DFT results

a single Sn atom adsorbed on the pristine β-Mo₂N(001) surface was studied in rev-vdW-DF2, where its minimum adatom–N distance at the TS of the lowest-barrier hop equals 2.49 Å, its hTS of the easiest hop (zero at the clean surface's outermost atom) equals 1.99 Å, its Bader charge at the saddle point of the lowest-barrier hop equals 0.15 e and its magnitude of the adatom's Hirshfeld magnetic moment (spin only) at the easiest hop's transition state equals 0.00 μB.